compound & space group & case & functional & result \\
\hline
Tl3BSe3 & #11 & - & r2SCAN+rVV10 & square root of the per-axis mean-square displacement (MSD) of Tl at 0 K 0.049 Å; square root of the per-axis mean-square displacement (MSD) of B at 0 K 0.065 Å; square root of the per-axis mean-square displacement (MSD) of Se at 0 K 0.054 Å \\
Pt5Pd2Zr & #139 & - & PBEsol + spin-orbit coupling & Drude plasma frequency 3.1 eV; r.m.s. band velocity at the Fermi level 0.23 ×10⁶ m/s; ω_log 13 meV; Allen–Dynes root-mean-square phonon frequency ω2 15 meV; λ⟨ω²⟩ 67 meV²; median phonon energy weighted by α²F(ω)/ω 14 meV \\
Sr2SeO4F2 & #15 & at 300 K & r2SCAN & cubic anharmonic force as a percentage of the harmonic force at classical thermal displacements 17; percentage of the inverse lifetime of heat-carrying phonons due to four-phonon collisions 13; off-diagonal contribution to lattice thermal conductivity in percent 16 \\
Ir4Si5 & #11 & - & r2SCAN & temperature coefficient of resistivity at 300 K 0.37 % per K; ρ(77 K) 5.5 uOhm cm; electrical resistivity ρ at 300 K of a 8 nm wire oriented along the most favourable of the three axes 20 uOhm cm; current-weighted electron mean free path at 300 K 9.1 nm; transport relaxation time τtr (Drude model, 300 K) 13 fs; electronic contribution to the thermal conductivity at 300 K (Wiedemann–Franz law) 24 W/m-K \\